DFT (LDA) run on elemental iron, (0001) film, with a thickness of about 10 Å (remark: doubtful) finished: calculated band gap E_g = 0.00 eV
PBE+D3 run on GeSi2N4 (R3m, #160), C substitutional on N (site 4 of 4), substituted fraction x = 1/16 (remark: doubtful: it includes the strain energy of another functional's geometry) finished: substitution energy = 3.67 eV
DFT (LDA) run on hexagonal barium cobaltate finished: total magnetic moment per atom = 0.20 Bohr magnetons per atom
DFT (LDA) run on zirconium(III) nitride(10-10) (P63/mmc, #194), 10.9 Å thick film finished: DOS within ~0.2 eV of E_F = 0.394 states/eV per atom
DFT-PBE run on FePt2Ni(110) (P4/mmm, #123), 7.7 Å thick film finished: work function = 5.05 eV
DFT-PBEsol run on MgZn2Te3 (P3m1), neutral Zn vacancy (site 1 of 2), 24-atom cell, from the pure elements finished: formation enthalpy = 2.38 eV
PBE0 run on Hg3Zn3TeSe5 (P31m, #157) (remark: doubtful: it includes the strain energy of another functional's geometry) finished: formation energy referenced to the P3m1 phases of HgZnSe2 and HgZnTe2 = -0.328 meV/atom
MACE-MPA-0 (machine-learned potential) run on SnZn3O4 (Cm, #8) finished: maximum zone-centre vibrational frequency of the computational cell = 547.8 cm^-1
DFT (LDA) run on GaAlN2(11-20) (P3m1, #156), 7.8 Å thick film finished: surface formation energy = 2.34 J/m2
optB88-vdW run on Hf3S4Se2 (P3m1), neutral Se-on-S antisite (site 3 of 4), 36-atom cell, from the pure elements (remark: doubtful: it includes the strain energy of another functional's geometry) finished: formation enthalpy = 0.71 eV
HSE06@PBE run on Ge2SiN4(010) (P21/m, #11), 6.1 Å thick film finished: calculated band gap E_g = 2.50 eV
PET-OMat-S (machine-learned potential) run on α-quartz BeF2 (P3121), (0001) surface, 10.4 Å film finished: surface formation energy = 0.83 J/m2
rSCAN run on Mo3TlTe3(0001) (P63/m, #176), 9.2 Å thick film finished: electron affinity χ = 4.44 eV
PET-OMat-S (machine-learned potential) run on Hf2S2SeTe (P3m1, #156), neutral missing Hf atom (6-fold site), 24-atom supercell, referenced to the pure elements (remark: doubtful: it includes the strain energy of another functional's geometry) finished: formation enthalpy = 6.04 eV
DFT-PBEsol run on Pb6S3Se2Te (C2/m, #12) (remark: doubtful: the gap is so narrow that the bands may be inverted) finished: m_e* = 0.11 m₀
DFT-r2SCAN run on YNiSi3(100) (Cmmm, #65), 5.8 Å thick film finished: work function = 4.38 eV
DFT-PBEsol run on half-Heusler LiInSn(110) (F-43m, #216), 4.7 Å thick film finished: electron affinity χ = 3.45 eV
DFT-r2SCAN run on ZrRuP (Pnma), O substituting for P, 25% O finished: DOS within ~0.4 eV of E_F = 0.574 states/eV per atom
DFT-PBEsol run on CoNi2Al3 (P-3m1, #164) (remark: doubtful: it includes the strain energy of another functional's geometry) finished: formation energy referenced to the Pm-3m phases of NiAl and CoAl = 23.64 meV/atom
PET-MAD-S 1.6 (machine-learned potential) run on niobium diarsenide(100) (C2/m, #12), 16.4 Å thick film finished: surface formation energy = 1.49 J/m2
DFT-PBE run on In3P2Sb (I-4m2, #119) (remark: doubtful: it includes the strain energy of another functional's geometry) finished: ΔH_f = -0.17 eV atom⁻¹
r²SCAN+rVV10 run on molybdenum(IV) oxide(001) (Fd-3m, #227), 6.1 Å thick film finished: DOS within ~0.2 eV of E_F = 0.350 states/eV per atom
DFT (LDA) run on zinc blende aluminium nitride, neutral missing N atom, supercell of 54 atoms, under aluminum-rich conditions (remark: doubtful: it includes the strain energy of another functional's geometry) finished: formation enthalpy = 3.01 eV
DFT-PBE run on Sn2GeSb6Te12, sheet finished: calculated band gap E_g = 0.64 eV
DFT-HSE06 run on Pb3Se2Te(010) (P21/m, #11), 6.6 Å thick film finished: VBM depth below vacuum = 4.82 eV
PET-OMat-S (machine-learned potential) run on Sc3Al2N5 (Immm, #71) finished: G_H = 151.7 GPa, Hill-averaged Young's modulus = 365.3 GPa, maximum zone-centre vibrational frequency of the computational cell = 719.5 cm^-1, Poisson's ratio from the Hill-averaged bulk and shear moduli = 0.204, longitudinal sound velocity v_l (polycrystalline) = 9.956 km s⁻¹, polycrystalline shear wave velocity = 6.069 km s⁻¹
PBE+D3 run on MgZnO2(010) (Cmmm, #65), 7.9 Å thick film finished: work function = 4.70 eV
DFT-r2SCAN run on indium metal(111) (Im-3m, #229), 7.7 Å thick film (remark: doubtful) finished: DOS within ~0.2 eV of E_F = 0.396 states/eV per atom
DFT-PBE run on CdZn4O5 (Cm, #8) finished: ΔH_f = -1.31 eV atom⁻¹
AM05 run on hexagonal tungstia(11-20) (P6/mmm, #191), 12.4 Å thick film (remark: doubtful: it includes the strain energy of another functional's geometry) finished: surface formation energy = 1.15 J/m2
DFT-PBEsol run on Ag2Cr3Se5STe (P31m, #157) finished: ΔH_f = -0.32 eV atom⁻¹
DFT-PBE run on Rh2GeSi(100) (Pmn21, #31), 9.6 Å thick film finished: ⟨d_NN⟩ = 2.411 Å, film thickness measured between the outermost atomic centers = 8.007 Å, minimum distance between any two atoms = 2.349 Å